{"compound": "Ni₂Ag₂In₅Bi", "space_group": "P3m1, no. 156", "method": "r2SCAN", "volume per atom [A^3/atom]": 21.2}